First-principles data

compound & case & method & remark & (+7/+5) charge transition level above the a-InGaZnO$_4$ VBM [eV] & (+5/+3) charge transition level above the a-InGaZnO$_4$ VBM [eV] \\
\hline
N on O's site near the interface of amorphous Al2O3 on amorphous InGaZnO4 & 6.5 Å into the amorphous InGaZnO4 from interface 1 & r²SCAN & one site in one model; the glass itself may hold the carrier; includes a wider rearrangement of the stack; a lower state of another sort isn't counted; an unsure charge correction; its depth differs with its charge; the same calculation in HSE06 missed its lab check & 0.33 & 0.78 \\